Within PBEsol, GeO8Si3 [Pmmm, #47] (at 10 GPa) is found to have a volume of 8.0 Å³ per atom.

W3MoSe8 [Imm2] (-2.25% biaxial strain in the (010) plane) was studied in GFN1-xTB (tight binding) (remark: doubtful), where its hole mass (harmonic mean over directions) equals 0.974 m_e.